DFT results

| Compound | Symmetry | Method | Remark | Debye temperature derived from elastic moduli [K] |
|---|---|---|---|---|
| Br1 Cl1 Cs1 K1 O8 | R3m, no. 160 | r²SCAN | - | 191.0 |
| Ge4 Pd2 Sr3 | C2/m, no. 12 | GGA-PBEsol | - | 253.5 |
| Cd1 Sn3 Te4 | Pm$\bar{3}$m, no. 221 | r²SCAN | - | 216.1 |
| Cd2 K2 S1 Se2 | C2/m, no. 12 | SevenNet-l3i5 (machine-learned potential) | - | 156.4 |
| LaPd2ZnHg | F222 | MACE-MPA-0 (machine-learned potential) | - | 150.2 |
| Ag8 Y3 | C2/m, no. 12 | GGA-PBEsol | - | 204.1 |
| Al10 Nb1 Pt4 Ta1 | Cmmm, no. 65 | PET-OMat-S (machine-learned potential) | - | 324.9 |
| Cl4 Hg1 K2 | C2/m, no. 12 | GGA-PBEsol | - | 168.7 |
| S3 Sc1 Y1 | Cmcm, no. 63 | PET-OMat-S (machine-learned potential) | - | 380.6 |
| SrAgO2 | C2/m | GGA-PBEsol | - | 316.6 |
| CdBeZnHgTe4 | I-4 | SevenNet-l3i5 (machine-learned potential) | - | 175.1 |
| Cu3 Pd4 Sn2 | C2/m, no. 12 | GGA-PBEsol | - | 292.7 |
| Ge1 Y2 Zn1 | C2/m, no. 12 | r²SCAN | - | 288.1 |
| Gd1 O4 Sb1 | P2/c, no. 13 | GGA-PBEsol | - | 438.8 |
| Mg4NbSbAs6 | Cm | PET-MAD-S 1.6+D3(BJ) (machine-learned potential) | - | 204.8 |
| Al2 Nb1 Rh1 | Cmmm, no. 65 | GGA-PBEsol | - | 480.7 |
| Al12 Co1 Ni3 Ta8 | R$\bar{3}$m, no. 166 | EAM (force field) | doubtful: it relaxed to a cell whose proportions differ from the given one's by over 8% | 272.1 |
| Mg6 S1 Se4 Te1 | C2/m, no. 12 | HSE | - | 389.5 |
| Ge1 O8 Zr3 | P$\bar{4}$3m, no. 215 | GGA-PBEsol | - | 599.9 |
| Au2 Pd1 Zn6 | C2/m, no. 12 | GGA-PBEsol | - | 264.2 |
| Al1 Au1 Ti1 | P$\bar{6}$m2, no. 187 | GGA-PBEsol | - | 352.2 |
| Ba1 Cu1 Ga2 | Cmcm, no. 63 | GGA-PBEsol | - | 243.8 |
| Co3 Mo1 Nb3 | P6mm, no. 183 | r²SCAN | - | 507.2 |
| SbNO | Cc | GGA-PBEsol | - | 181.7 |